Computed values

Crystal, System, Functional, Remark, Reaction energy (from the separated reactants to the separated products) [eV]
amorphous HfO2 surface with an OH density of 6.7 nm⁻², "reaction [C4H9S]* + HfCpCl3 → Cl* + [C4H9S]Hf(C5H5)Cl2 (HfCpCl3 = trichloro(cyclopentadienyl)hafnium) at a full inhibitor layer of butanethiol (bound by BuSH + OH* → C4H9S* + H2O; 3.3 per nm²), less one molecule per cell,, 1.19 nm² cell", rev-vdW-DF2//r2SCAN+rVV10, not checked against measurements; one patch of a glass that a learned potential made, 0.56